Calculations on the Mo2N (fcc metal with ordered N in half of its octahedral holes)(001) / fcc Rh(111) junction (stack order bottom → top, 5:15 coincidence-lattice match, strained by at most 1.9%, twist angle 4° between consecutive crystals' close-packed rows) with RPBE (remark: the same calculation in r2SCAN missed its lab check; an idealized interface) yield a W$_{adh}$ for Mo$_{2}$N (bottom)/Rh (top) of 2.77 J/m².